Within r2SCAN+rVV10, diethylzinc adsorbed on a full inhibitor layer of (dimethylamino)trimethylsilane (bound by SiMe3(NMe2) + H* → SiC3H9* + C2H7N; 2.5 per nm²), less one molecule per cell, on amorphous HfO2 surface bearing 6.7 OH groups per nm² (supercell area of 1.19 nm²) (remark: not checked against measurements; one patch of a glass that a learned potential made) is found to have a non-dissociative adsorption energy (negative if bound) of -0.98 eV.
RuO4 adsorbed on a full inhibitor layer of 1-hexyne (bound by BuCCH → C6H9* + ½ H2; 5.6 per nm²), less one molecule per cell, on clean (100)-oriented TiN surface (supercell area of 1.78 nm²) was studied in rev-vdW-DF2//r2SCAN+rVV10 (remark: not checked against measurements; its electronic state is in doubt; the adsorbed precursor is ionized, so this holds only at about one per cell), where its non-dissociative adsorption energy (negative if bound) equals -0.83 eV.